Calculated properties

ScSi₂ (#141); r2SCAN meta-GGA; mean Bader charge (Sc) 1.48 e; mean Bader charge (Si) -0.74 e
SnIr₂BaSb (#11), Mössbauer signal from 121Sb nuclei; r2SCAN meta-GGA; isomer shift against InSb (Sb) 1.77 mm/s; quadrupole coupling (Sb) -3.66 mm/s; field gradient Vzz (Sb) 8.35 ×10²¹ V/m²; field gradient's asymmetry (Sb) 0.30
W₂NbTaB₄ (#25); r2SCAN meta-GGA; plasma frequency 6.06 eV; rms Fermi velocity 6.62 ×10⁵ m/s; resistivity times mean free path 9.81 ×10⁻¹⁶ Ω m²; lowest plasma frequency 5.17 eV; highest plasma frequency 6.52 eV; resistivity times mean free path along best axis 8.47 ×10⁻¹⁶ Ω m²
AuCu₅BaP₂ (#123); r2SCAN meta-GGA; nearest neighbours (Cu–P) 2.28 Å; nearest neighbours (Cu–Au) 2.63 Å; nearest neighbours (Ba–P) 3.46 Å
Ba₂TeS (#59); r2SCAN+rVV10; mean Bader charge (Ba) 1.44 e; mean Bader charge (Te) -1.39 e; mean Bader charge (S) -1.48 e
IrZrBa₂O₆ (#225); r2SCAN meta-GGA; reflectance (450 nm) 19 %; reflectance (550 nm) 16 %; reflectance (633 nm) 14 %; reflectance (650 nm) 14 %
SnSi₇N₁₀ (#7); r2SCAN meta-GGA; mean electron effective mass 0.85 electron masses
Cu₅Pt₆Nb (#65); r2SCAN meta-GGA; formation energy -0.4 eV per atom
BaIn3Sn (Cmcm); r2SCAN meta-GGA; mean Bader charge (Ba) 1.31 e; mean Bader charge (In) -0.24 e; mean Bader charge (Sn) -0.60 e
Sc6Zn2CN (Fm-3m); r2SCAN meta-GGA; colour CIELAB (L*) 76; colour CIELAB (a*) -2; colour CIELAB (b*) -2; colour CIELAB (C*) 3
AlCo₂Nb₂Sb (#122); HSE06 hybrid DFT; calculated band gap 1.2 eV
LaPd4In6 (P-6m2); r2SCAN meta-GGA; elastic constant (C11) 135 GPa; elastic constant (C12) 83.6 GPa; elastic constant (C13) 78.1 GPa; elastic constant (C33) 145 GPa; elastic constant (C44) 36.9 GPa
Mg3Hf2Ni2 (Cmmm); r2SCAN meta-GGA; resistivity times mean free path along worst axis 32.0 ×10⁻¹⁶ Ω m²
Zn₃NiSr₃ (#12); r2SCAN meta-GGA; states at the Fermi level 0.68 per eV per atom
AuRb₆I₃Br₂ (#12); r2SCAN+rVV10; volume 44 Å³ per atom
GaZr₂Y₂Sb (#107); r2SCAN meta-GGA; permittivity at 633 nm (ε1) 1.9; permittivity at 633 nm (ε2) 14
Bi₂LaCs₃Se₆ (#12); r2SCAN shifted to the HSE06 gap + SOC; calculated onset above band gap 0.13 eV; onset of direct absorption at 10 per μm 2.30 eV; direct absorption at 589 nm 0.52 per μm; efficiency of an ideal solar cell 0.5 μm thick by direct absorption 19.2 %
SnFe₃Ge₂ (#191); r2SCAN meta-GGA; electrons per atom (filled shells, Ge 4s) 1.5; band centre from the Fermi level (filled shells, Ge 4s) -9.31 eV; electrons per atom (filled shells, Ge 4p) 2.9; band centre from the Fermi level (filled shells, Ge 4p) -3.98 eV
Au₃AgSr₂ (#8); r2SCAN meta-GGA; unscreened plasma energy of free electrons 4.40 eV; least unscreened plasma energy over polarisations 3.82 eV; lowest plasmon 7.29 eV; sunlight absorbed by an opaque piece 43 %; daylight through a 10 nm film 31 %; width of hyperbolic range 0.00 eV
PbGe₃S₄ (#6); r2SCAN+rVV10; calculated band gap 1.1 eV
OsTl₂Cl₆ (#139); r2SCAN+rVV10; distance to the next valence band of its spin 0.44 eV
Ti3RhN (Cmcm); r2SCAN meta-GGA; nearest neighbours (Ti–N) 2.08 Å; nearest neighbours (Ti–Rh) 2.61 Å
Ga₂ZnCu₄Ca (#166); r2SCAN meta-GGA; interband ε2 (0.5 eV) 52; interband ε2 (0.75 eV) 27; interband ε2 (1 eV) 32; interband ε2 (1.25 eV) 30; interband ε2 (1.5 eV) 23; interband ε2 (2 eV) 11
Ca2Ni3RhSi4 (P-4m2); r2SCAN meta-GGA; field gradient Vzz (Ca) 0.94 ×10²¹ V/m²; field gradient's asymmetry (Ca) 0.14; quadrupole coupling size (Ca) 0.930 MHz; highest NQR line (Ca) 0.199 MHz; field gradient Vzz (Rh) -0.57 ×10²¹ V/m²; field gradient's asymmetry (Rh) 0.00